| Crystal | Symmetry | System | Method | Remark | Result |
|---|---|---|---|---|---|
| the gas-phase ion-pair formation e⁻ + WSCl → WCl⁺ + S⁻ + e⁻ | - | - | ωB97M-V//ωB97X-D3(BJ) | not checked against measurements | thermochemical onset at 0 K 11.24 eV |
| low-density amorphous form of SiO$_2$ | - | one H2O molecule, at one cell's lowest site, centred 3.02 Å from the nearest atom of the undisturbed glass, closest contact H to O 2.21 Å, at rest | r2SCAN+rVV10 | the glass is a bond-switching model | maximum guest harmonic frequency in the frozen-host approximation 3850 cm⁻¹; rigid-host harmonic frequency ω of guest mode 2 (in descending order of frequency) 3740 cm⁻¹; 3rd highest harmonic vibrational wavenumber of the guest in the rigid glass 1610 cm⁻¹; ω$_{harm}$ of the guest (4th highest mode, fixed host) 400 cm⁻¹; ω$_{harm}$ of the guest (5th highest mode, fixed host) 310 cm⁻¹; ω$_{harm}$ of the guest (6th highest mode, fixed host) 230 cm⁻¹ |
| bare (111)-oriented iridium surface | - | Si atom (in Cl3Si; bonded to 3 Cl, and to Ir of the surface) of reacted SiCl4 (split into Cl3Si (on Ir) and Cl (on Ir)), coverage 0.98 per nm² | RPBE ΔSCF on r2SCAN+rVV10 geometries | not checked against measurements; other products may be lower | Si 2p3/2 BE shift from Si with 4 bonded Cl neighbors in SiCl$_4$ vapor (WF of the adsorbate-free surface added) -3.25 eV |
| amorphous indium gallium zinc oxide with an atomic ratio of In:Ga:Zn = 3:1:1 | - | O atom (bonded to 2 In and 1 Zn; 2.79 Å from the defect) at interstitial H (charge -1; as H on metal; nearest metals Zn at 1.6 Å, Zn at 1.7 Å, In at 2.6 Å, In at 2.7 Å and In at 3.5 Å) | LAK on r2SCAN geometries | such values missed their lab check; a learned potential made the glass; usually not the lowest form at this charge; includes a lasting rearrangement of the glass | ¹⁷O quadrupole coupling C_Q (eQV_zz/h) 5.61 MHz |
| crystalline Si$_3$Ge (P-4m2) with 1.9×10²⁰ cm⁻³ of Sn impurities at 1.56% Ge-site occupancy | - | ordered alloy, periodic array of neutral dopants, at the undoped r2SCAN lattice, no spin-orbit coupling | LAK on r2SCAN geometries | not checked against measurements | impurity scattering potential for electrons (rms matrix element times cell volume) at q = 0.40 Å⁻¹ and 0.20 eV from the conduction band edge 2 eV Å³ |
| cleavage of the MnCl(CO)$_4$–CO bond in gas-phase MnCl(CO)$_5$ | - | - | B2GP-PLYP-D3(BJ)//ωB97X-D3(BJ) | not checked against measurements | bond dissociation energy D_0 1.31 eV |
| gaseous dicobalt octacarbonyl (Co2(CO)8) | - | Co atom (bonded to 5 C and Co; one of 2 alike), isolated molecule | r2SCAN ΔSCF on r2SCAN+rVV10 geometries | its calibration, in a metal, may not carry over; less sure for a transition metal in a compound | vacuum-referenced Co 2p3/2 core-level binding energy calibrated against one experimental peak 787.29 eV |
| otherwise bare InP(001)-(2×4) with surface heterodimers | - | reaction C2H5* → C2H5(g) (desorption of a radical) at a surface In atom, a neighbouring P bears nothing, 2.77 nm² cell | HSE06-D3(BJ)//r2SCAN+rVV10 | not checked against measurements | calculated desorption energy 0.96 eV |
| thermal atomic layer deposition of Mo on Mo(110) using Mo(CO)6, O3 and H2, pulsed in that order | - | doses: 10 Pa for 2 s then 100 Pa for 10 s then 100 Pa for 10 s, with 5 s purges | a mean-field microkinetic model on rev-vdW-DF2 (worse than guessing on published processes) | this model missed its lab check; the model has no sink for the precursor's carbon, so any that stays limits growth; saturation is unsure, as dense layers rebuild the surface; unlimited, CVD-like growth from an endless supply of gas, with solid MoO2 favoured | net Mo deposition per ALD cycle at 200 °C 130 atoms/nm² |
| HfZrO4 | Pc | F on O's site next to a vacancy of O, polar orthorhombic phase, Hf and Zr in alternate (001) planes, charge +1, on the O site with 2 Hf at 2.12 to 2.24 Å and 2 Zr at 2.15 to 2.26 Å and the O site with 2 Hf at 2.04 to 2.13 Å and 1 Zr at 2.17 Å | r²SCAN | such values missed their lab check, which had only other elements; the frozen core may make Hf's shifts 10 to 20% too large | initial-state ΔBE(Hf 4f) vs. defect-free crystal (single atom at r = 1.3 Å from defect center) 0.30 eV; initial-state ΔBE(Hf 4f) vs. defect-free crystal (single atom at r = 2.9 Å from defect center) 0.27 eV; initial-state ΔBE(Hf 4f) vs. defect-free crystal (single atom at r = 3.1 Å from defect center) -0.09 eV |
| first transition state in the aqueous cleavage of the Al-O bond of Al(OH)F(H2O)-OAl(OH)2(H2O) (a cluster model of Al2O3) by H2O2 (keeping its O-O bond) | - | 3 further explicit waters, etchant at 1 mol/L, a path on which the metal first binds the new group; at this point: Al-O forms | B3LYP-D4/C-PCM | - | Al(central)–O(leaving) bond length 1.895 Å; imaginary-mode frequency ν$_i$ (magnitude) 62 cm⁻¹; length of the forming Al–O bond 2.573 Å; bond angle between the attacking and departing groups 82 deg |
| bare Cu(111) facet | - | reaction MoCl3* → MoCl2* + Cl* (further dissociation; following MoCl5 → MoCl4* + Cl* and then MoCl4* → MoCl3* + Cl*; the grafted Mo is bonded to four Cu of the surface), 0.88 nm² cell | rev-vdW-DF2//r2SCAN+rVV10 | not checked against measurements | forward reaction barrier, E$_a$,fwd 0.37 eV |
| Mo(CO)$_2$* → Mo(CO)* + CO* on hex. MoSi$_2$(10$\bar{1}$1) (Si-term.) | - | - | harmonic transition-state theory on rev-vdW-DF2 | this method missed its lab check on barriers; the surface itself rearranges; only an estimate, as no saddle converged | log10 k$_{fwd}$ (s⁻¹) at 200 °C 4.6; log10 k$_{fwd}$ (s⁻¹) at 300 °C 6.0; log10 k$_{fwd}$ (s⁻¹) at 400 °C 7.0 |
| layered hexagonal (held flat) GaN with Zn on 33.3% of the cation sites and Ta on 16.7% of the cation sites | - | stress-free, one quasi-random Ga24Zn16Ta8N48 cell | r2SCAN+rVV10 | - | volume per cation 23.13 Å³; c/a ratio 1.382 |
| amorphous Y$_2$Si$_2$O$_7$ with one added Na atom | - | charge +1, mean over cells' lowest sites | r²SCAN | this method missed its lab check; a learned potential made the glass | shortest interatomic distance from Na 2.28 Å |
| a-InGaO (In:Ga = 1:1) | - | O atom (bonded to 2 In and 1 Ga at 1.85 to 2.15 Å) (the higher in coupling of 2 such), defect-free, quenched sample 4 | LAK on r2SCAN geometries | such values missed their lab check; a learned potential made the glass | ¹⁷O quadrupole coupling C_Q (eQV_zz/h) 4.91 MHz |
| a free-standing (101) film of 5 cation layers cut from non-polar orthorhombic (Pbcn) ZrO2 | - | indexed on a 5.0 × 5.6 × 5.2 Å cell, bare | r2SCAN+rVV10 | not checked against measurements; the Pbcn crystal isn't quite a minimum; the film left that phase as it relaxed, and what it became depends on the search | cation Bader charge averaged over cation layer 1 (layer 1 at the face with the higher vacuum level) 2.63 e; cation Bader charge averaged over cation layer 2 (layer 1 at the face with the higher vacuum level) 2.64 e; cation Bader charge averaged over cation layer 3 (layer 1 at the face with the higher vacuum level) 2.65 e; cation Bader charge averaged over cation layer 4 (layer 1 at the face with the higher vacuum level) 2.65 e; cation Bader charge averaged over cation layer 5 (layer 1 at the face with the higher vacuum level) 2.58 e |
| freestanding (110)-oriented tetragonal HfO$_2$ (P42/nmc) thin film with a thickness of 2 cation layers | - | indexed on a 3.6 × 3.6 × 5.2 Å cell, bare, held to its symmetry | r2SCAN on r2SCAN+rVV10 geometries | not checked against measurements; keeps its phase only while its symmetry is held | E$_{surf}$ (mean of both faces) 2.94 J m-2; ΔE$_{tot}$ w.r.t. the bulk P21/c phase 2532.1 meV per cation; size of the vacuum-level shift from one face to the other 0.00 eV |
| Hf$_{0.5}$Zr$_{0.5}$O$_2$ + 6.25 at.% Ce (cation basis), orthorhombic Pbca, antipolar | - | clamped to the polar phase's (111) plane at -3% biaxial strain, in its own lowest orientation, one quasi-random Hf15Zr15Ce2O64 cell | r2SCAN+rVV10 | not checked against measurements | energy referenced to the polar Pca21 film -15.0 meV per formula unit |
| the reaction Al(CH3CH(CH2)CH3)3* → Al(CH3CH(CH2)CH3)2* + CH3CH(CH2)CH3* on Al-terminated θ-CuAl2(001) precovered with 1.6 acac per nm² | - | 1.83 nm² cell, acac: acetylacetonate | harmonic transition-state theory on rev-vdW-DF2 | this method missed its lab check on clean surfaces' barriers; only an estimate, as no saddle converged; may be too fast, as any rise to the separated fragments isn't counted | log10 k$_{fwd}$ (s⁻¹) at 200 °C 9.0; log10 k$_{fwd}$ (s⁻¹) at 300 °C 9.6; log10 k$_{fwd}$ (s⁻¹) at 400 °C 10.1; log10(reaction probability per collision from the gas) at 300 °C, site blocking by the layer ignored -3.0 |
| wurtzite Al0.67Sc0.33N with Ti on 12.5% of the cation sites and compensating vacancies on 4.17% of the cation sites | - | stress-free, one quasi-random Al24Sc16Ti6N48 cell | r²SCAN | - | longitudinal wave velocity along the c axis at constant electric displacement 7.85 km/s |
| the hcp Ru(0001) / 7 atomic planes of Ta-terminated rock-salt TaN(111) / hcp Ru(0001) junction | - | listed from the bottom up, matched at 4:3:4 surface cells, strained by up to 0.3%, each crystal's close-packed rows turned from the last one's by 30° then 30° | r2SCAN + Landauer transport | this method missed its lab check on sharp joins of pure metals; an idealized interface | area-specific resistance 1.17 fΩ m²; average reflection probability R 66.0 %; Landauer–Büttiker conductance per unit area 0.5660 ×10¹⁵ S/m² |
| (001) slab of HfO$_2$ in the polar orthorhombic Pca2_1 phase between the LaO faces of shorted LaNiO$_3$(001) electrodes | - | 8 cation planes thick, cubic perovskite LaNiO3 strained to fit the film, abrupt single-domain model, polarization counted from cubic fluorite | r2SCAN+rVV10 | not checked against measurements; the electrode is strained by up to 6.6%; an electrode reconstructed | polarisation perpendicular to the film for its central atomic structure at E = 0, relative to Fm-3m fluorite 53.0 μC cm⁻²; electric flux density D at mid-thickness of the film 52.2 μC cm⁻²; out-of-plane strain ε$_{zz}$ in the middle of the film (vs. bulk at the same in-plane lattice constants) 0.1 % |
| alpha-TeO$_2$ | - | Te-site Ni (Ni$_{Te}$) | HSE | this charge state isn't settled | d$_{min}$(Ni–O), q = +3 1.93 Å; Ni dopant offset from the lattice site at q = +3 1.17 Å; d$_{min}$(Ni–O), q = +1 1.90 Å; Ni dopant offset from the lattice site at q = +1 0.87 Å; d$_{min}$(Ni–O), q = -2 1.90 Å; Ni dopant offset from the lattice site at q = -2 0.30 Å |